Computed values

| compound | case | method | remark | result |
|---|---|---|---|---|
| fluorinated MgO(111) surface (13.1 bridging F/nm²) after substitution of 1.1 O/nm² with 2 F per O | removal of one surface atom as MgF2(g), 0.92 nm^2 surface supercell | rev-vdW-DF2//r2SCAN+rVV10 | not checked against measurements; a rebuilt layer, which a real surface needn't reach; an upper bound | removal energy (at the easiest site found, with any ligands taken from the surface) 3.95 eV |
| In-Ga-Zn oxide (amorphous, 1:1:2 metal atomic ratio) | O atom (bonded to 1 In, 1 Ga and 2 Zn at 1.90 to 2.48 Å), quenched, defect-free, sample ID 5 | HSE06 on r2SCAN geometries | such values missed their lab check; a learned potential made the glass | quadrupole coupling C_Q of ¹⁷O 3.00 MHz |
| amorphous ternary oxide containing gallium and zinc in a mole ratio of 1 to 1 | O atom (bonded to 2 Ga and 1 Zn; 3.44 Å from the defect) at an O vacancy (charge +2; the missing O was bonded to 1 Ga and 2 Zn; nearest metals Ga at 1.8 Å, Zn at 2.1 Å, Zn at 2.2 Å, Ga at 3.2 Å and Zn at 3.5 Å) | r²SCAN | not checked against measurements; a learned potential made the glass; without the cell's charged background, about 0.2 eV higher per unit of positive charge; with the core hole its sign may differ | initial-state O 1s binding-energy shift (relative to its element's mean in the defect-free film) -0.40 eV; initial-state O 1s binding-energy shift (relative to the same atom without the defect) -0.01 eV |
| chlorine-passivated silicon (001) 2×1 surface at +1.5% strain parallel to the surface | reaction SiCl2(g) + Cl* → SiCl3* (insertion in a surface bond) at a surface Si atom, periodic surface cell, 2.44 nm² | ωB97M-V//r2SCAN+rVV10 with a CCSD(T) cluster correction | not checked against measurements | activation barrier (from the adsorbed state) 0.51 eV; transition-state energy (relative to the separated reactants) 0.22 eV; reverse barrier 1.94 eV; overall barrier (largest rise from any state to a later one) 0.51 eV |